DFT results

| crystal | system | method | remark | ΔE_elec(triplet − quintet) [eV] |
|---|---|---|---|---|
| gaseous MoCl3(NCMe)2⁻ | quintet, in loosely held pieces, anion of: bis(acetonitrile)trichloromolybdenum | PBE0-D3(BJ)//ωB97X-D3(BJ) | a ground state's spin is unsure | 0.04 |